Calculated properties

(001) orthorhombic Pd₂Pt surface [Immm, No. 71] / r2SCAN+rVV10 / specific surface energy: 2.13 J m-2
Pt5Te6 [R-3m], (0001) surface / r2SCAN+D4 / specific surface energy: 0.28 J m-2
Cs3NbTe4 [Pnma], (011) surface / r2SCAN+rVV10 / specific surface energy: 0.23 J m-2
(010) monoclinic CsGeH₃ surface [P2₁/m, No. 11] / r2SCAN+rVV10 / specific surface energy: 0.21 J m-2
(001) monoclinic Co₃Mn₁₀N₁₃ surface [C2/m, No. 12] / DFT-r2SCAN / specific surface energy: 1.51 J m-2
(112̄3) rhombohedral P₂Te₂S surface [R3̄m, No. 166] / r2SCAN+rVV10 (remark: perhaps lowered by a distortion) / specific surface energy: 0.25 J m-2
(0001) rhombohedral Cs₂HfGe₂O₆ surface [R3̄m, No. 166] / r2SCAN+rVV10 / specific surface energy: 1.10 J m-2
(001) tetragonal CaNiCuP₂ surface [P4/nmm, No. 129], spin-paired calculation / DFT-r2SCAN / specific surface energy: 1.06 J m-2
(001) tetragonal Pt₂TiO₄ surface [I4₁/amd, No. 141] / r2SCAN+U / specific surface energy: 0.73 J m-2
(101̄) monoclinic Ca₃Al₂Sb₄ surface [C2/c, No. 15] / DFT-r2SCAN / specific surface energy: 0.41 J m-2
BiSnSe2 [R-3m], (10-17) surface / r2SCAN+rVV10 (remark: perhaps lowered by a distortion) / specific surface energy: 0.17 J m-2
Ag2Te17 [C2], (11-1) surface / r2SCAN+rVV10 / specific surface energy: 0.29 J m-2
Rb3ReO5 [P21/c], (100) surface / DFT-r2SCAN / specific surface energy: 0.23 J m-2
(101̄) triclinic TlNbI₃Br₂Cl surface [P1, No. 1] / r2SCAN+rVV10 / specific surface energy: 0.15 J m-2
(100) monoclinic Bi₃S₄Cl surface [P2₁/m, No. 11] / DFT-r2SCAN / specific surface energy: 0.06 J m-2
AlCl3 [Fddd], (010) surface / DFT-r2SCAN / specific surface energy: 0.14 J m-2